Calculated properties

We ran HSE06+D3(BJ) on orthorhombic Mo2NbS8Sn (Amm2, no. 38) (-0.8% [001] uniaxial strain) and found that its electronic DOS in a window of about ±0.4 eV centered on the Fermi energy is 0.243 states/eV per atom, its E(ε) − E(0) is 0.457 meV/atom and its axial stress under uniaxial loading (tensile positive) is -1.106 GPa.